## monoclinic Pb₆Se₅Te in C2/m, neutral Se vacancy (V(Se)) (site 1 of 3), relative to the pure elements, supercell of 36 atoms
rVV10 results
remark: doubtful: it includes the strain energy of another functional's geometry
formation energy E_f: 2.21 eV

## monoclinic Si₂CGe in Cm, neutral Si vacancy (V(Si)) (site 8 of 8), relative to the pure elements, supercell of 48 atoms
DFT (PBEsol) results
formation energy E_f: -0.70 eV